Calculated properties

Ca3ScAu4 (P4/mmm), Ag on the Au site (Ag_Au) (14-fold site), 1 in 16 by PBEsol → substitutional energy 0.9 eV